Calculated properties

[r²SCAN] amorphous indium gallium zinc oxide with an atomic ratio of In:Ga:Zn = 1:3:2, O atom (neighbours Ga at 1.86 Å (which has 4 O), Ga at 2.14 Å (5 O), In at 2.25 Å (4 O), In at 2.52 Å (4 O); 2.91 Å from the defect) at an O vacancy (charge +1; the missing O was bonded to 2 In, 1 Ga and 1 Zn; nearest metals In at 2.0 Å, In at 2.0 Å, Ga at 2.2 Å, Zn at 2.5 Å and Zn at 3.6 Å) (remark: a learned potential made the glass; this form is never the stable one in HSE06): l = 0 component of the spin population in the atom's PAW augmentation sphere = 0.017 electrons, p component of the local spin magnetization in the PAW sphere = 0.063 electrons
[HSE06 on r²SCAN geometries] amorphous In-Ga-Zn oxide (In:Ga:Zn = 1:1:2), O atom (neighbours Zn at 1.93 Å (which has 3 O), Zn at 1.97 Å (4 O), Zn at 1.98 Å (3 O), Zn at 2.07 Å (4 O); 6.03 Å from the defect) at an O vacancy holding one H (charge 0; as H on metal; the missing O was bonded to 1 In, 1 Ga and 2 Zn; nearest metals Zn at 1.9 Å, Ga at 2.0 Å, In at 2.1 Å, Zn at 2.3 Å and Zn at 3.4 Å) (remark: a learned potential made the glass; it may ionize in a larger cell; this form is never the stable one in HSE06): l = 0 component of the spin population in the atom's PAW augmentation sphere = 0.006 electrons, p component of the local spin magnetization in the PAW sphere = 0.037 electrons
[HSE06 on r²SCAN geometries] amorphous In-Zn mixed oxide with a molar In-to-Zn ratio of 1:3, Zn atom (neighbours O at 1.91, 1.98, 1.99 and 2.05 Å; H at 2.24 Å; nearest metal Zn at 2.70 Å; 2.24 Å from the defect) at interstitial H (charge 0; as H on metal; nearest metals Zn at 1.7 Å, Zn at 2.0 Å, Zn at 2.2 Å, Zn at 2.7 Å and Zn at 2.8 Å) (remark: a learned potential made the glass; the structure isn't a minimum in HSE06; this form is never the stable one in HSE06): l = 0 component of the spin population in the atom's PAW augmentation sphere = -0.004 electrons, p component of the local spin magnetization in the PAW sphere = -0.004 electrons, spin-up minus spin-down d occupation in the atom's PAW sphere = 0.004 electrons
[HSE06 on r²SCAN geometries] amorphous InGaZnO₄ quenched at 3 K/ps, O atom (neighbours Ga at 1.86 Å (which has 3 O), In at 2.12 Å (6 O), In at 2.16 Å (6 O), In at 2.37 Å (6 O); 2.91 Å from the defect) at an O vacancy (charge +1; the missing O was bonded to 1 In, 1 Ga and 2 Zn; nearest metals Ga at 1.9 Å, Zn at 2.0 Å, Zn at 2.3 Å, In at 2.5 Å and Zn at 3.0 Å) (remark: a learned potential made the glass; this form is never the stable one in HSE06): l = 0 component of the spin population in the atom's PAW augmentation sphere = 0.006 electrons, p component of the local spin magnetization in the PAW sphere = 0.051 electrons
[HSE06 on r²SCAN geometries] amorphous In-Zn mixed oxide with a molar In-to-Zn ratio of 2:1, In atom (neighbours O at 2.04, 2.06, 2.14, 2.15 and 2.41 Å; nearest metal In at 3.07 Å; 5.38 Å from the defect) at an O vacancy (charge +1; the missing O was bonded to 4 In; nearest metals In at 2.0 Å, In at 2.3 Å, In at 2.4 Å, In at 2.8 Å and Zn at 3.7 Å) (remark: a learned potential made the glass; the structure isn't a minimum in HSE06; it may ionize in a larger cell; this form is never the stable one in HSE06): l = 0 component of the spin population in the atom's PAW augmentation sphere = 0.003 electrons, p component of the local spin magnetization in the PAW sphere = 0.001 electrons, spin-up minus spin-down d occupation in the atom's PAW sphere = 0.000 electrons
[r²SCAN] amorphous indium gallium zinc oxide with an atomic ratio of In:Ga:Zn = 5:1:6, O atom (neighbours Zn at 1.94 Å (which has 4 O), In at 2.05 Å (3 O), In at 2.11 Å (5 O); 3.86 Å from the defect) at an O vacancy (charge +1; the missing O was bonded to 1 In and 3 Zn; nearest metals In at 2.0 Å, Zn at 2.4 Å, Zn at 2.5 Å, Zn at 2.7 Å and Zn at 3.7 Å) (remark: a learned potential made the glass; this form is never the stable one in HSE06): l = 0 component of the spin population in the atom's PAW augmentation sphere = 0.003 electrons, p component of the local spin magnetization in the PAW sphere = 0.047 electrons
[HSE06 on r²SCAN geometries] amorphous Ga-Zn mixed oxide with a molar Ga-to-Zn ratio of 1:5, O atom (neighbours Ga at 1.91 Å (which has 4 O), Zn at 2.02 Å (3 O), Zn at 2.04 Å (4 O), Zn at 2.10 Å (4 O); 3.43 Å from the defect) at an O vacancy (charge +1; the missing O was bonded to 1 Ga and 2 Zn; nearest metals Zn at 1.7 Å, Zn at 1.8 Å, Ga at 2.5 Å, Zn at 2.7 Å and Zn at 2.8 Å) (remark: a learned potential made the glass; this form is never the stable one in HSE06): l = 0 component of the spin population in the atom's PAW augmentation sphere = 0.005 electrons, p component of the local spin magnetization in the PAW sphere = 0.038 electrons
[r²SCAN] amorphous indium gallium zinc oxide with an atomic ratio of In:Ga:Zn = 3:2:1, In atom (neighbours O at 2.10, 2.11, 2.13, 2.19, 2.25 and 2.29 Å; nearest metal Ga at 3.07 Å; 4.93 Å from the defect) at an O vacancy (charge +1; the missing O was bonded to 1 In, 1 Ga and 1 Zn; nearest metals Ga at 1.9 Å, Zn at 2.5 Å, In at 2.6 Å, In at 3.1 Å and Ga at 3.4 Å) (remark: a learned potential made the glass; it may ionize in a larger cell; this form is never the stable one in HSE06): l = 0 component of the spin population in the atom's PAW augmentation sphere = 0.003 electrons, p component of the local spin magnetization in the PAW sphere = 0.001 electrons, spin-up minus spin-down d occupation in the atom's PAW sphere = 0.000 electrons
[LAK on r²SCAN geometries] amorphous In-Zn oxide (In:Zn = 1:5), O atom (neighbours Zn at 1.98 Å (which has 3 O), Zn at 2.01 Å (4 O), In at 2.11 Å (4 O), Zn at 2.14 Å (5 O); 2.71 Å from the defect) at an O vacancy (charge +1; the missing O was bonded to 1 In and 4 Zn; nearest metals Zn at 2.0 Å, Zn at 2.0 Å, Zn at 2.0 Å, In at 2.5 Å and Zn at 2.7 Å) (remark: a learned potential made the glass; it may ionize in a larger cell; this form is never the stable one in HSE06): l = 0 component of the spin population in the atom's PAW augmentation sphere = 0.002 electrons, p component of the local spin magnetization in the PAW sphere = 0.037 electrons
[HSE06 on r²SCAN geometries] amorphous In-Ga mixed oxide with a molar In-to-Ga ratio of 2:1, In atom (neighbours O at 2.05, 2.12, 2.15 and 2.24 Å; nearest metal Ga at 3.06 Å; 1.89 Å from the defect) with the most spin in its sphere at an O vacancy (charge +1; the missing O was bonded to 4 In; nearest metals In at 1.9 Å, In at 2.1 Å, In at 2.3 Å, In at 2.5 Å and Ga at 3.4 Å) (remark: a learned potential made the glass; it may ionize in a larger cell; this form is never the stable one in HSE06): l = 0 component of the spin population in the atom's PAW augmentation sphere = 0.054 electrons, p component of the local spin magnetization in the PAW sphere = 0.026 electrons, spin-up minus spin-down d occupation in the atom's PAW sphere = 0.007 electrons
[r²SCAN] amorphous In-Ga mixed oxide with a molar In-to-Ga ratio of 1:1, In atom (neighbours O at 2.04, 2.05, 2.10 and 2.28 Å; nearest metal Ga at 3.07 Å; 2.33 Å from the defect) at an O vacancy holding one H (charge 0; as H on metal; the missing O was bonded to 3 In and 1 Ga; nearest metals In at 1.6 Å, Ga at 2.2 Å, In at 2.3 Å, In at 3.3 Å and Ga at 3.6 Å) (remark: a learned potential made the glass; this form is never the stable one in HSE06): l = 0 component of the spin population in the atom's PAW augmentation sphere = 0.025 electrons, p component of the local spin magnetization in the PAW sphere = 0.034 electrons, spin-up minus spin-down d occupation in the atom's PAW sphere = 0.013 electrons
[r²SCAN] amorphous indium gallium zinc oxide with an atomic ratio of In:Ga:Zn = 1:2:1, Ga atom (neighbours O at 1.83, 1.86 and 1.86 Å; nearest metal In at 2.98 Å; 1.68 Å from the defect) at an O vacancy (charge +1; the missing O was bonded to 1 In and 2 Ga; nearest metals Ga at 1.7 Å, In at 1.8 Å, Ga at 2.8 Å, Zn at 3.3 Å and Ga at 3.4 Å) (remark: a learned potential made the glass; this form is never the stable one in HSE06): l = 0 component of the spin population in the atom's PAW augmentation sphere = 0.061 electrons, p component of the local spin magnetization in the PAW sphere = 0.081 electrons, spin-up minus spin-down d occupation in the atom's PAW sphere = 0.011 electrons